First-principles data

pristine GaAs (110) facet, N atom (bonded to 2 C and Ta; one of 4 alike) of intact adsorbed Ta(NMe2)5, adsorbed at a surface density of 0.74 × 10¹⁴ per cm² | r2SCAN+rVV10 | bond length N-C: 1.45 Å | bond length N-Ta: 2.02 Å | height above the adsorbate-free surface's top heavy atom: 3.1 Å
AlN(0001) slab with F at three per four uppermost Al atoms, after 3.0 N per nm² were each swapped for 3 F, 1.00 nm² slab cell | r2SCAN+rVV10 (remark: a rebuilt layer, which a real surface needn't reach; the polar slab has an unscreened field) | shift of the vacuum level from the unmodified surface (against the potential deep in the slab): 0.45 eV
amorphous Ga-Zn-O with Ga:Zn = 2:1, O atom (bonded to 2 Ga and 1 Zn; 2.99 Å from the defect) at interstitial H (charge -1; as H on metal; nearest metals Ga at 1.5 Å, Zn at 2.4 Å, Ga at 2.5 Å, Ga at 2.9 Å and Ga at 3.3 Å) | HSE06 on r2SCAN geometries (remark: such values missed their lab check; a learned potential made the glass; usually not the lowest form at this charge) | quadrupole coupling C_Q of ¹⁷O: 5.38 MHz
otherwise clean InP(111)A-2×2, reaction C2H5* → H* + C2H4(g) (β-hydride elimination; the group's β H atom goes to a surface P atom that is bonded to its site) at two bonded surface atoms (In-C2H5 and bare P), 1.80 nm² cell | rev-vdW-DF2//r2SCAN+rVV10 (remark: not checked against measurements) | desorption energy of the gaseous product: 0.06 eV
AlMo₃ [Pm3̄n], calcium replacing molybdenum (CaMo), Δμ_i ≤ 0 and vacancy E_f ≥ 0 as the only bounds on the rich limits, no limits from other compounds | RPBE on r2SCAN geometries (remark: not checked against measurements) | solution energy (Mo-rich, Ca from bulk Ca): 3.38 eV | solution energy (Al-rich, Ca from bulk Ca): 3.07 eV
SiH₄* → SiH₃* + H* on acac-precovered Mo(110) (2.3 acac/nm²), 1.75 nm² cell, acac: acetylacetonate | harmonic transition-state theory on rev-vdW-DF2 (remark: this method missed its lab check on clean surfaces' barriers; an adsorbed state may be short-lived; it may split as it lands; the layer has a lower arrangement that the search missed; no saddle, as the path falls straight to the products) | log10 of the forward rate constant in s⁻¹ (200 °C): 12.5 | log10 of the forward rate constant in s⁻¹ (300 °C): 12.6 | log10 of the forward rate constant in s⁻¹ (400 °C): 12.6
4H-CSi [P6₃mc], aluminum-fluorine pair (Al_Si–Fᵢ), 4H polytype, charge -1, spin 1/2, on the hexagonal site of Si, about C1 symmetry, nucleus: C with 4 Si at 1.88 to 1.89 Å, 2.8 Å from the atom with the most spin | r2SCAN on HSE06 geometries (remark: this charge is never the stable one) | net spin on the atom (in its Voronoi cell): 0.061 electrons
monoclinic Ga₂O₃, hafnium-oxygen pair (Hf_Ga–Oᵢ), charge -1, on the Ga site with 6 O at 1.94 to 2.07 Å, atom: Ga with 5 O at 1.89 to 1.91 Å, 1.9 Å from the defect | PBEsol ΔSCF on r2SCAN geometries (remark: such values missed their lab check, which had only other elements) | core-level Ga 2p binding-energy shift (relative to the same site in the perfect crystal): -0.93 eV | core-level Ga 2p binding-energy shift (relative to the mean over Ga's sites in the perfect crystal): -0.87 eV
formation of Nb((CH₃)₃CNH)(N(CH₃)₂)3(CH₃O) from Nb((CH₃)₃CN)(N(CH₃)₂)3 and CH₃OH in the gas phase | ωB97X-D3(BJ) | reaction entropy at 298 K and 1 bar: -163.9 J/(mol K) | zero-point contribution to the reaction enthalpy: 6.6 kJ/mol
sublimation 1/2 Ga2(C5H4N)2(Me)4(s) → GaC7H10N(g) (C5H4N has SMILES [c-]1ccccn1), ordered model of a disordered molecular solid, C2/c symmetry, primitive-cell Z = 4 | rev-vdW-DF2 (remark: this method missed its lab check on differences between like compounds) | change in zero-point energy on sublimation: -7.6 kJ/mol
Ru [Fm3̄m], shear plane (001), shear direction [110], remaining stresses zero | r²SCAN | volume change (at 1.4% shear strain): 0.0 % | volume change (at 3.5% shear strain): 0.1 %
gaseous GeCl2(py), name: dichloro(pyridine)germanium | binary-encounter-Bethe (BEB) theory on G0W0 levels//ωB97X-D3(BJ) (remark: not checked against measurements) | electron energy at the peak of the ionization cross section: 68 eV